Simulation summary

Q: What does PET-OMAD-S (machine-learned potential) give for Ca2CdAl7 (space group P4mm)?
A: The lowest optical phonon at the zone centre (negative if imaginary) is 58.51 cm⁻¹.

Q: What does r2SCAN give for chalcopyrite AgGaSe2 (space group I-42d) (at 1.5 GPa)?
A: The lowest optical phonon at the zone centre (negative if imaginary) is 18.31 cm⁻¹.

Q: What does r2SCAN give for Zr2Zn3Ge (space group Pmm2)?
A: The lowest optical phonon at the zone centre (negative if imaginary) is 81.89 cm⁻¹.

Task: estimate the rVV10 result for CdSnO3 (space group C2/m).
Answer: lowest optical phonon at the zone centre (negative if imaginary) 67.29 cm⁻¹

Task: estimate the r2SCAN result for Ti4NiPd intermetallic (space group Cmmm, orthorhombic) (on the lattice of Ti4PdAu).
Answer: lowest optical phonon at the zone centre (negative if imaginary) -64.72 cm⁻¹

Q: What does r2SCAN give for MgAl2GeO6 (space group R3) (on the lattice of MgAl2SnO6)?
A: The lowest optical phonon at the zone centre (negative if imaginary) is 217.0 cm⁻¹, the mean electronic relative permittivity is 3.362, the long-wavelength refractive index (mean over directions) is 1.834 and the birefringence (extraordinary less ordinary index) is -0.034.

Q: What does r2SCAN give for RbPtO6Br (space group P312, trigonal) (on the lattice of RbPtO6I)?
A: The lowest optical phonon at the zone centre (negative if imaginary) is 62.23 cm⁻¹, the mean electronic relative permittivity is 5.019 and the long-wavelength refractive index (mean over directions) is 2.240.

Task: estimate the HSE06 result for potassium lanthanum thallium iodide (KLaTl2I6) (space group R3, rhombohedral).
Answer: lowest optical phonon at the zone centre (negative if imaginary) 23.07 cm⁻¹

Q: What does r2SCAN+D3(BJ)-ATM give for Rb2LiZrOF5 (space group I4mm)?
A: The lowest optical phonon at the zone centre (negative if imaginary) is 82.85 cm⁻¹, the mean electronic relative permittivity is 2.356, the long-wavelength refractive index (mean over directions) is 1.535 and the birefringence (extraordinary less ordinary index) is 0.050.

Task: estimate the MACE-MPA-0 (machine-learned potential) result for TiRuIr6 intermetallic (space group P4/mmm, tetragonal).
Answer: lowest optical phonon at the zone centre (negative if imaginary) 104.1 cm⁻¹

Q: What does HISS give for silver vanadium telluride (Ag3VTe4) (space group P-43m, cubic) (+1% biaxial strain in the (110) plane)?
A: The lowest optical phonon at the zone centre (negative if imaginary) is 34.60 cm⁻¹.

Q: What does r2SCAN+D3(BJ) give for KAgO2 (space group C2/c)?
A: The lowest optical phonon at the zone centre (negative if imaginary) is 101.0 cm⁻¹, the mean electronic relative permittivity is 3.827 and the long-wavelength refractive index (mean over directions) is 1.956.

Q: What does PBEsol give for ordered HgS0.25Se0.5Te0.25 (space group Pmm2, orthorhombic)?
A: The lowest optical phonon at the zone centre (negative if imaginary) is 14.70 cm⁻¹.

Task: estimate the r2SCAN result for calcium zinc oxide (Ca3ZnO4) (space group Cmmm, orthorhombic).
Answer: lowest optical phonon at the zone centre (negative if imaginary) -25.85 cm⁻¹, mean electronic relative permittivity 3.869 and long-wavelength refractive index (mean over directions) 1.967

Task: estimate the HSE06 result for Zr8In intermetallic (space group I4/mmm, tetragonal).
Answer: lowest optical phonon at the zone centre (negative if imaginary) 85.55 cm⁻¹

Q: What does vdW-DF3-opt1 give for germanium(IV) fluoride (GeF4) (space group I-43m, cubic) (at 3 GPa)?
A: The lowest optical phonon at the zone centre (negative if imaginary) is 153.2 cm⁻¹.

Task: estimate the LDA result for barium hexafluoroiridate(IV) (BaIrF6) (space group R-3m, rhombohedral).
Answer: lowest optical phonon at the zone centre (negative if imaginary) -92.88 cm⁻¹

Q: What does PBEsol give for lonsdaleite (carbon)?
A: The lowest optical phonon at the zone centre (negative if imaginary) is 523.1 cm⁻¹, the mean lattice thermal conductivity at 300 K is 1798 W/(m K), the lattice thermal conductivity across the c axis at 300 K is 1844 W/(m K), the lattice thermal conductivity along the c axis at 300 K is 1705 W/(m K) and the mean lattice thermal conductivity at 300 K with a single isotope of each element is 2288 W/(m K).
Experimentally, C (diamond, Fd-3m) has a thermal conductivity of 2100 W/(m K) (typical value). Experimentally, C (graphite, P63/mmc) has a thermal conductivity of 1950 W/(m K) (in the basal plane, 300 K, pyrolytic graphite) and a thermal conductivity of 5.7 W/(m K) (along c, 300 K, pyrolytic).

Task: estimate the PBEsol result for potassium copper phosphide (K3Cu3P2) (space group R-3m, rhombohedral) (at 4 GPa).
Answer: lowest optical phonon at the zone centre (negative if imaginary) 102.6 cm⁻¹

Task: estimate the HSE06 result for omega-Nb (space group P6/mmm) (+3% uniaxial strain along [1-100], other dimensions held).
Answer: lowest optical phonon at the zone centre (negative if imaginary) -155.6 cm⁻¹

Q: What does PBEsol give for WGe2 (space group I4/mmm) (-2% biaxial strain in the (001) plane)?
A: The lowest optical phonon at the zone centre (negative if imaginary) is 183.4 cm⁻¹.

Q: What does AM05 give for barium cadmium oxide (BaCd2O3) (space group Immm, orthorhombic)?
A: The lowest optical phonon at the zone centre (negative if imaginary) is -173.2 cm⁻¹.

Task: estimate the LDA result for ferrous sulfide (FeS) (space group P4/nmm, tetragonal).
Answer: lowest optical phonon at the zone centre (negative if imaginary) 264.3 cm⁻¹

Q: What does PET-MAD-S 1.6 (machine-learned potential) give for titanium germanide (Ti2Ge) (space group P4/nmm, tetragonal)?
A: The lowest optical phonon at the zone centre (negative if imaginary) is 115.3 cm⁻¹.

Q: What does r2SCAN give for Au3Li (space group Pm-3m) (on the lattice of Au3Cu)?
A: The lowest optical phonon at the zone centre (negative if imaginary) is 87.01 cm⁻¹, the electron-phonon coupling constant λ is 0.281 and the electrons' mean free path at 300 K is 18.92 nm.

Q: What does EAM (force field) give for TaAu2Cu (space group P4/mmm) (remark: doubtful: it relaxed to a cell whose proportions differ from the given one's by over 8%)?
A: The lowest optical phonon at the zone centre (negative if imaginary) is 75.88 cm⁻¹.

Task: estimate the HSE06 result for nickel aluminum boride (Ni8Al3B) (space group P422, tetragonal).
Answer: lowest optical phonon at the zone centre (negative if imaginary) 73.95 cm⁻¹

Task: estimate the r2SCAN result for gallium boride (GaB2) (space group P6/mmm, hexagonal) (on the lattice of AlB2).
Answer: lowest optical phonon at the zone centre (negative if imaginary) 168.5 cm⁻¹

Q: What does r2SCAN give for Ag2GeS2Te (space group Cmc21) (+3% shear strain between [010] and [001])?
A: The lowest optical phonon at the zone centre (negative if imaginary) is 24.66 cm⁻¹.

Q: What does PET-MAD-S 1.6 (machine-learned potential) give for Ta2P3 (space group P-6m2)?
A: The lowest optical phonon at the zone centre (negative if imaginary) is 114.2 cm⁻¹.

Task: estimate the HSE06 result for Ta5Sn intermetallic (space group Cmmm, orthorhombic).
Answer: lowest optical phonon at the zone centre (negative if imaginary) 69.32 cm⁻¹

Task: estimate the r2SCAN+D3(BJ) result for titanium monofluoride (TiF) (space group R-3m, rhombohedral) (-1% biaxial strain in the (0001) plane).
Answer: lowest optical phonon at the zone centre (negative if imaginary) 135.6 cm⁻¹